Computed values

Q: What does TASK give for a near-interface oxygen vacancy at SiO2/4H-SiC(1-100) (1.2 Å into the amorphous SiO2 from interface 2, at a site bonded to 2 Si) (remark: one site in one model; the defect moves or rebonds away from this site; the same calculation in HSE06 missed its lab check)?
A: The Fermi level above the 4H-SiC VBM at which charge states 0 and -2 have equal formation energy is 2.08 eV.